Computed values

Task: estimate the r2SCAN result for the V(Zn)–N(O) pair in wurtzite zinc(II) oxide (P6_3mc, No. 186) (charge +1, C1 symmetry, atom: the defect's N, with 1 O and 3 Zn as neighbours) (remark: the defect's name may not fit its relaxed structure).
Answer: largest wavenumber from the one-atom partial Hessian (rest of the lattice frozen) 1075 1/cm, Einstein wavenumber along the intermediate principal axis (all other atoms fixed) 342 1/cm and Einstein-oscillator wavenumber ν̃_E for one atom vibrating along its axis of smallest force constant in an otherwise rigid lattice 321 1/cm

Q: What does r2SCAN give for the O(i)–Si(Al) pair in sapphire (aluminium oxide) (charge +1, C1 symmetry, atom: the defect's O, with 1 O, 1 Si and 1 Al as neighbours)?
A: The largest wavenumber from the one-atom partial Hessian (rest of the lattice frozen) is 924 1/cm, the Einstein wavenumber along the intermediate principal axis (all other atoms fixed) is 643 1/cm and the Einstein-oscillator wavenumber ν̃_E for one atom vibrating along its axis of smallest force constant in an otherwise rigid lattice is 326 1/cm.

Q: What does r2SCAN give for the Te(Si)–S(Si) pair in diamond cubic silicon (Fd-3m, No. 227) (charge 0, C3v symmetry, atom: the defect's S, with 3 Si as neighbours) (remark: a nearby empty level may soften the modes too much)?
A: The largest wavenumber from the one-atom partial Hessian (rest of the lattice frozen) is 271 1/cm, the Einstein wavenumber along the intermediate principal axis (all other atoms fixed) is 268 1/cm, the Einstein-oscillator wavenumber ν̃_E for one atom vibrating along its axis of smallest force constant in an otherwise rigid lattice is 181 1/cm and the Einstein frequency along the stiffest axis (all other atoms fixed, 64-site supercell, single k-point) is 269 1/cm.

Q: What does PBEsol at r2SCAN's lattice give for the Sc(Si)–F(C) pair in 4H-silicon carbide (4H polytype, charge +2, C1 symmetry, atom: the defect's F, with 2 Si and 1 Sc as neighbours)?
A: The largest wavenumber from the one-atom partial Hessian (rest of the lattice frozen) is 398 1/cm.

Q: What does PBEsol give for the O(N)–C(B) pair in hexagonal boron nitride (at the measured lattice, charge 0, Cs symmetry, atom: the defect's C, with 2 N as neighbours)?
A: The largest wavenumber from the one-atom partial Hessian (rest of the lattice frozen) is 907 1/cm.